Within r2SCAN + SOC, ScHfFeCu (P4mm) is found to have an orbital moments (spins along c, Sc) of -0.005 μB, an orbital moments (spins along c, Hf) of -0.030 μB, an orbital moments (spins along a, Hf) of -0.021 μB and an orbital moments (spins along a, Fe) of 0.028 μB.
Within r2SCAN, monoclinic Ca₂RhIrO₆ (#12) is found to have a field gradient Vzz (Ir) of -3.04 ×10²¹ V/m², a field gradient's asymmetry (Ir) of 0.69, a quadrupole coupling size (Ir) of 60.0 MHz and a highest NQR line (Ir) of 32.3 MHz.
Within HSE06, trigonal K₃Zn₂F₉ (#164) is found to have a theoretical band gap of 0.12 eV.
The Mössbauer signal from 193Ir nuclei in monoclinic KAg₂IrF₈ (#10) was studied in r2SCAN, where its quadrupole splitting (Ir) equals -4.95 mm/s, its field gradient Vzz (Ir) equals -32.0 ×10²¹ V/m² and its field gradient's asymmetry (Ir) equals 0.11.